Ba3Ca3As4P2 (space group R32) by HSE12 -> volume per atom 30.5 Å3/atom
NbPd9Ag2 (space group P4/mmm), Au substituting for Pd (site 1 of 4), 1 in 18 by DFT (PBEsol) -> mean density of states in a window of roughly ±0.4 eV centred on EF 0.828 states/eV per atom
Si7C5 (space group Pm, #6), neutral point defect V_Si (site 7 of 7), 24-atom simulation cell by GFN1-xTB (tight binding) -> mean density of states in a window of roughly ±0.4 eV centred on EF 0.193 states/eV per atom
TaAgPdCu (space group P4/nmm, #129) by EAM (force field) (remark: doubtful: it relaxed to a cell whose proportions differ from the given one's by over 8%) -> mixing enthalpy with respect to P4/mmm TaAg2Cu and P4/mmm TaPd2Cu 16.61 meV per atom